One Kr atom in amorphous phase of HfSiO4 (closest guest–host pair Kr···O at 2.74 Å, in one cell's bottleneck, bounded by a ring of 2 Hf, 5 Si and 7 O and centred 2.26 Å from the nearest atom of the glass without the guest) was studied in PBE0-D3(BJ) on r2SCAN+rVV10 geometries (remark: not checked against measurements; a learned potential made the glass), where its activation energy for permeation, from the gas phase to the top of the easiest path through the glass equals 1.93 eV and its energy barrier for diffusion along the easiest path through the glass (highest point minus lowest-energy site) equals 2.29 eV.
Within r2SCAN with semicore states, an O atom (bonded to 3 Ga and 1 Zn at 1.94 to 2.07 Å) in amorphous In-Ga-Zn oxide (In:Ga:Zn = 1:3:2) (defect-free, quenched sample 3) (remark: such values missed their lab check; a learned potential made the glass) is found to have a ¹⁷O quadrupole coupling constant (C_Q) of -1.94 MHz.
H2S on NH-covered TiN(111) (θ = 1 ML NH, next-layer N sites) (undissociated, 1.08 molecules/nm²) was studied in r2SCAN+rVV10 (remark: an idealized termination), where its E_def,surf equals 0.03 eV, its deformation energy of the adsorbate equals 0.00 eV, its E_int between the deformed adsorbate and surface equals -0.29 eV, its adsorption energy contribution from nonlocal vdW correlation equals -0.14 eV, its zero-point energy change upon adsorption (ΔZPE) equals 0.04 eV and its top harmonic vibrational wavenumber of the adsorbate equals 2691 cm⁻¹.
Within transition-state theory on ωB97M-V//r2SCAN+rVV10, MoO2Cl2 adsorbed on a full inhibitor layer of CF3COOH (bound by CF3COOH + NH2* → C2O2F3* + NH3; 3.4 per nm²), less one molecule per cell, on amorphous Si3N4 with 4.3 NH2 and 4.3 NH per nm² (1.16 nm² cell, gas at 10 Pa) (remark: not checked against measurements; one patch of a glass that a learned potential made; the slab has a lower form; with estimated vibrations) is found to have a log10 θ_eq of the intact molecule at 400 °C, neglecting reactions of -6.5.
an adatom of Au on free-standing monolayer GaTe was studied in r2SCAN+rVV10 (remark: the same atoms are lower as another defect; not checked against measurements), where its binding energy of the free neutral atom to the sheet (positive if bound) equals 1.54 eV.
the gas-phase reaction Te(NEtMe)2 → TeH(NEtMe) + MeN=CHMe was studied in transition-state theory on CCSD(T)//PBE0-D3(BJ) (remark: not checked against measurements), where its log10[k∞(200 °C)/s⁻¹] equals -7.1, its log10[k∞(300 °C)/s⁻¹] equals -3.4 and its log10[k∞(400 °C)/s⁻¹] equals -0.8.
the reaction CH2CCH2* → CH2C* + CH2* on Cu(111) was studied in RPBE//rev-vdW-DF2 (remark: the reactant is unbound in this method, so this means little), where its E_TS − E_IS, with the adsorbed reactant as initial state equals 1.33 eV.
the gas-phase DEA reaction CH2=CHCN + e⁻ → CH2CCN + H⁻ (parent molecule: acrylonitrile) was studied in r2SCAN-D4//ωB97X-D3(BJ) (remark: not checked against measurements), where its 0 K thermochemical threshold energy equals 3.44 eV.
Within r2SCAN+rVV10, a single MoS2 sheet placed on a single polar sheet of CuInP2Se6 (2×2 on 1×1 unit cells, polar layer strained to match, value with its dipole toward MoS2 minus value with it pointing away) (remark: not checked against measurements) is found to have a change in total energy per unit area of -1.55 meV Å⁻², an ESP step change (top-side vacuum minus bottom-side vacuum) of 0.740 V, a ΔCBO (MoS2 CBM − polar-layer CBM) of -0.395 eV and a Δ[⟨φ⟩(MoS2 atoms) − ⟨φ⟩(polar-layer atoms)] of 0.359 V.
the gas-phase ion-pair dissociation e⁻ + NHCl2 → NHCl⁺ + Cl⁻ + e⁻ was studied in ωB97M-V//ωB97X-D3(BJ) (remark: not checked against measurements; a ground state's spin is unsure), where its 0 K thermochemical threshold energy equals 8.89 eV.
the product complex of the gas-phase ligand exchange AlCl3 + AlI3 → AlCl2I + AlClI2 (singlet) was studied in ωB97X-D3(BJ), where its molar entropy at 298 K and 1 bar referenced to the isolated reactants equals -166.7 J/(mol K), its additional inter-reactant Cl–Al bond distance equals 2.27 Å, its order of the additional chlorine-aluminum bond between the two reacting species from Mayer analysis equals 0.69 and its overall charge on the first reactant's atoms by Hirshfeld (stockholder) partitioning equals 0.09 e.
Within transition-state theory on HSE06-D3(BJ)//r2SCAN+rVV10, the reaction [C6H5N]H* + Hf(OtBu)4 → [C6H5N]Hf(OtBu)3* + tBuOH (Hf(OtBu)4 = tetrakis(tert-butoxo)hafnium) at a full inhibitor layer of aniline (bound by aniline + OH* → C6H6N* + H2O; 4.2 per nm²) on amorphous HfO2 film surface with an areal OH density of 6.7/nm² (at a gas pressure of 10 Pa, in a 1.19 nm² simulation cell) (remark: not checked against measurements; crowded by its periodic images; from a constrained structure, not a true saddle; one patch of a glass that a learned potential made; the products lie above the transition state; with estimated vibrations) is found to have a log₁₀ of the net reaction rate per surface site (s⁻¹) at 150 °C, side reactions ignored of -33.3, a log₁₀ of the net reaction rate per surface site (s⁻¹) at 250 °C, side reactions ignored of -28.5 and a log₁₀ of the net reaction rate per surface site (s⁻¹) at 350 °C, side reactions ignored of -25.2.
Within DFT-r2SCAN, an O atom (bonded to 2 In and 2 Ga; 2.75 Å from the defect) at an O vacancy holding two H (charge +2; as one H on metal and a hydroxyl; the missing O was bonded to 3 In and 1 Zn; nearest metals In at 2.0 Å, In at 2.3 Å, In at 2.4 Å, Zn at 2.4 Å and Zn at 3.0 Å) in amorphous InGaZnO4 (remark: such values missed their lab check; a learned potential made the glass) is found to have a ¹⁷O quadrupole coupling constant (C_Q) of 1.84 MHz and an electric field gradient asymmetry parameter of 0.67.
the gas-phase dissociative electron attachment e⁻ + PH(OH) → PH⁻ + OH was studied in ωB97M-V//ωB97X-D3(BJ) (remark: not checked against measurements), where its 0 K thermochemical threshold energy equals 2.84 eV.
Within harmonic transition-state theory on optB88-vdW//rev-vdW-DF2, *CH3C → *CH2C + *H over Ir(111) (remark: the same calculation in rev-vdW-DF2 missed its lab check on barriers) is found to have a lg(k_fwd/s⁻¹) at 200 °C of 3.0, a lg(k_fwd/s⁻¹) at 300 °C of 4.7, a lg(k_fwd/s⁻¹) at 400 °C of 5.9 and a log10(k_rev/s⁻¹) at 300 °C, per site at unit coverages of 6.4.
thermal ALD of ruthenium on Ru(10-15) with bis(ethylcyclopentadienyl)ruthenium as the precursor and O3 as the co-reactant (doses: 10 Pa for 2 s then 100 Pa for 10 s, with 5 s purges) was studied in a mean-field microkinetic model on r2SCAN+rVV10//rev-vdW-DF2 (worse than guessing on published processes) (remark: this model missed its lab check; every site acts as a step edge in the model; the precursor already loosens a ligand as it lands; the model has no sink for the precursor's carbon, so any that stays limits growth; saturation is unsure, as dense layers rebuild the surface; self-limited growth), where its net number of Ru atoms deposited per unit area per cycle at 200 °C equals 1.3 atoms/nm², its net number of Ru atoms deposited per unit area per cycle at 300 °C equals 1.5 atoms/nm² and its net number of Ru atoms deposited per unit area per cycle at 400 °C equals 1.7 atoms/nm².
Within rev-vdW-DF2//r2SCAN+rVV10, the reaction Al(CF3COO)3* + 3 H* (on O) → Al vacancy holding 3 H + Al(CF3COO)3(g) at a top Al atom (originally bonded to 3 O) on pristine amorphous Al2O3 surface (1.11 nm^2 surface supercell) (remark: not checked against measurements; crowded by its periodic images; one patch of a glass that a learned potential made) is found to have an etch product desorption energy of 4.52 eV.
Within HSE06 on r2SCAN geometries, an H atom (of a hydroxyl; nearest O at 0.973 and 2.60 Å; its O has Zn at 1.98 Å (which has 5 O), Zn at 1.99 Å (4 O)) at interstitial H (charge -1; as a hydroxyl; nearest metals Zn at 2.2 Å, Zn at 2.4 Å, Zn at 2.4 Å, Ga at 2.6 Å and In at 2.9 Å) in a-InGaZnO (In:Ga:Zn = 1:1:4) (remark: such values missed their lab check, which had only other elements; a learned potential made the glass; it may ionize in a larger cell; metals trap two of the electrons, and in HSE06 such forms are almost never as stable as charge +1) is found to have a C_Q(²H) of 0.280 MHz and an electric field gradient asymmetry parameter of 0.04.
Within r2SCAN+rVV10, Hf0.5Zr0.5O2 in the tetragonal P42/nmc structure with Cr replacing 12.5% of the cations, charge-balanced by vacancies on 3.12% of the O sites (σ = 0, single SQS configuration, Hf14Zr14Cr4O62) (remark: the tetragonal cell is distorted, and is tetragonal only on average) is found to have a theoretical density of 7.885 g/cm^3 and an effective frequency of the polar phonons of 258 cm⁻¹.
The reaction O-H* + AlCl3 → O-AlCl2* + HCl at a full inhibitor layer of (dimethylamino)trimethylsilane (bound by SiMe3(NMe2) + H* → SiC3H9* + C2H7N; 0.7 per nm²) on model SiOCH: methylated a-SiO2, 2.8 Si-CH3 nm⁻², 1.4 OH nm⁻² (at a gas pressure of 10 Pa, in a 1.45 nm² simulation cell) was studied in transition-state theory on ωB97M-V//r2SCAN+rVV10 (remark: not checked against measurements; from a constrained structure, not a true saddle; one patch of a glass that a learned potential made; the slab may have a lower form; with estimated vibrations), where its base-10 logarithm of the unimolecular rate constant from the adsorbed state in s⁻¹ at 250 °C equals -4.1.
Within PW6B95-D3(BJ)//ωB97X-D3(BJ), the protolytic elimination of HF from BF3 + HCl to form BClF2 in the gas phase (remark: the same calculation in ωB97M-V missed its lab check on activation energies) is found to have an enthalpy of activation at 298 K (singlet pathway, from separated reactants) of 110.1 kJ mol⁻¹.
Within r2SCAN + a Boltzmann size-effect model, L12 TiIr3 in Pm-3m ((110) top surface, current along [001], single crystal with fully diffuse surfaces) (remark: not checked against measurements; its bulk resistivity comes from a calculation that missed its lab check) is found to have a thin-film resistivity at 295 K and 5 nm thickness of 20.7 μΩ-cm, a thin-film resistivity at 295 K and 10 nm thickness of 16.9 μΩ-cm and a thin-film resistivity at 295 K and 20 nm thickness of 14.7 μΩ-cm.
An O atom (bonded to 3 Ga; 2.67 Å from the defect) at interstitial H (charge -1; as H on metal; nearest metals Ga at 1.6 Å, Ga at 2.4 Å, Ga at 2.9 Å, Ga at 3.0 Å and Zn at 3.1 Å) in amorphous oxide of Ga and Zn in the atomic ratio 5:1 was studied in LAK on r2SCAN geometries (remark: such values missed their lab check; a learned potential made the glass; usually not the lowest form at this charge), where its ¹⁷O quadrupole coupling constant (C_Q) equals 3.72 MHz.
Within DFT-r2SCAN, polar orthorhombic HfO2 (space group 29) with cation-site Sc at 12.5% and compensating O vacancies on 3.12% of the O sublattice (ε_biax = +2%, (111) film, one Hf28Sc4O62 SQS, monodomain, axes: 1 long, 3 along P (P = 0 in fluorite)) (remark: not checked against measurements) is found to have an e33 piezoelectric coefficient of -0.47 C m⁻², an e31 piezoelectric coefficient of -1.80 C m⁻², an e32 piezoelectric coefficient of -1.10 C m⁻², an e15 piezoelectric coefficient of -0.18 C m⁻² and an e24 piezoelectric coefficient of 0.77 C m⁻².